| Formula | Space group | Functional | Result |
|---|---|---|---|
| CaBi2FeO6 | R3 | r²SCAN+U | phonon band centre 275 cm^-1; Debye characteristic temperature from the first moment of the phonon spectrum 528 K; maximum phonon gap 16 cm^-1; phonon zero-point energy EZP 51.2 meV atom⁻¹; specific heat cv at 298 K 0.345 kJ/(kg K) |
| Heusler ScAu2Al | - | r2SCAN | Sc phonon band center 213 cm^-1; Au phonon band center 55 cm^-1; Al phonon band center 200 cm^-1 |
| Ba6TeSe2S3 | C2/m | r²SCAN+rVV10 | Ba phonon band center 87 cm^-1; Te phonon band center 94 cm^-1; Se phonon band center 108 cm^-1; S phonon band center 169 cm^-1 |
| K2Sn(NH2)6 | R-3 | r2SCAN | K phonon band center 121 cm^-1; Sn phonon band center 162 cm^-1; N phonon band center 467 cm^-1; H phonon band center 1614 cm^-1 |
| AgTiF6 | P-1 | r2SCAN | Ag phonon band center 143 cm^-1; Ti phonon band center 345 cm^-1; F phonon band center 283 cm^-1 |
| Ba2CuAuO4 | P4/mmm | r2SCAN | Ba phonon band center 108 cm^-1; Cu phonon band center 214 cm^-1; Au phonon band center 89 cm^-1; O phonon band center 325 cm^-1 |
| MgIn2SnO6 | R3 | r2SCAN | Mg phonon band center 309 cm^-1; In phonon band center 174 cm^-1; Sn phonon band center 214 cm^-1; O phonon band center 444 cm^-1 |
| SmMg2H7 | P41212 | r2SCAN | Sm phonon band center 107 cm^-1; Mg phonon band center 246 cm^-1; H phonon band center 988 cm^-1 |
| EuGaSn | P63/mmc | r2SCAN | phonon band centre 112 cm^-1; Debye characteristic temperature from the first moment of the phonon spectrum 214 K; maximum phonon gap 23 cm^-1; phonon zero-point energy EZP 20.8 meV atom⁻¹; specific heat cv at 298 K 0.214 kJ/(kg K) |
| Pb2WO5 | C2/m | r2SCAN | Pb phonon band center 81 cm^-1; W phonon band center 187 cm^-1; O phonon band center 401 cm^-1 |
| Sr2FeO3Cl | P4/nmm | r²SCAN+U | Sr phonon band center 137 cm^-1; Fe phonon band center 266 cm^-1; O phonon band center 369 cm^-1; Cl phonon band center 164 cm^-1 |
| Li2CoGeS4 | Pc | r2SCAN | Li phonon band center 326 cm^-1; Co phonon band center 180 cm^-1; Ge phonon band center 208 cm^-1; S phonon band center 246 cm^-1 |
| MnZrSe3 | P21/m | r²SCAN+rVV10 | Mn phonon band center 138 cm^-1; Zr phonon band center 147 cm^-1; Se phonon band center 143 cm^-1 |
| CeMn(AsO4)2 | I-4m2 | r²SCAN+U | Ce phonon band center 165 cm^-1; Mn phonon band center 143 cm^-1; As phonon band center 326 cm^-1; O phonon band center 431 cm^-1 |
| MgZn2F6 | P-31m | r2SCAN | Mg phonon band center 322 cm^-1; Zn phonon band center 191 cm^-1; F phonon band center 300 cm^-1 |
| Ni3Sn-type Ti3In | - | r2SCAN | Ti phonon band center 197 cm^-1; In phonon band center 140 cm^-1 |